- trigonal ordered PbSe₀.₅S₀.₅ (No. 164), 3/3 superlattice: DFT (r2SCAN) mean atomic volume 28.0 Å³ per atom
- orthorhombic Ni₈IrCoNb₂ (No. 31), 2/2 superlattice: DFT (r2SCAN) density 10.54 g/cm³, mean nearest-neighbour (NN) spacing 2.442 Å, unit-cell edge length a 4.657 Å, cell parameter along the b axis 9.314 Å, length of lattice vector c 6.587 Å, average distance d_avg from Ir to the 16 nearest atoms 2.765 Å